Computed values

We ran r²SCAN on Zn in an interstitial position in 3C-GaP (remark: the guest may have taken a host atom's site; this charge state isn't settled) and found that its nearest-neighbour Zn–P distance, charge state 0 is 2.23 Å.